First-principles data

Compound  Space group  Theory  Remark  net spin moment [μB per atom]
cubic Ti2Rh6B  Fm-3m  r²SCAN  -  0.00
minrecordite CaZn(CO3)2  -  PBE  -  0.00
orthorhombic PdSeS  Pca21  r²SCAN  -  0.00
ZnSO4  P3121  r²SCAN  -  0.00
cubic Cs2RbLuCl6  Fm-3m  r²SCAN  -  0.00
CaV4O9  P4/n  r2SCAN+U  the magnetic order is undecided  0.00
ScPt2Ga  Pnma  r²SCAN  -  0.00
trigonal Mn2UO6  P-31m  r2SCAN+U  -  0.89